BaSrMgS3 (space group No. 62) (evaluated at temperature T = 600 K) was studied in r²SCAN+rVV10, where its median mean free path of heat carriers equals 15 nm, its median group speed of heat-conducting phonon modes equals 2.5 km/s and its median relaxation time of heat-carrying phonons equals 6.0 ps.

Within r2SCAN, BeCdSi2As4 (space group I-4) (at 300 K) is found to have a median mean free path of heat carriers of 290 nm, a median group speed of heat-conducting phonon modes of 2.5 km/s and a median relaxation time of heat-carrying phonons of 100 ps.